{"formula": "Ge(111) with a single hydrogen atom chemisorbed on each first-layer germanium atom", "case": "etch step (*Ge)GeH(OH)2 + H2O(g) → *GeH + GeH(OH)3(g) (H2O breaking the last Ge-Ge back bond), 1.25 nm² surface cell", "xc": "r2SCAN+rVV10", "Ge-O distance at the transition state (a bond that the reaction forms) [Å]": 1.96, "Ge-H distance at the transition state (a bond that the reaction forms) [Å]": 2.17, "O-H distance at the transition state (a bond that the reaction breaks) [Å]": 1.04, "Ge-Ge distance at the transition state (a bond that the reaction breaks) [Å]": 3.24}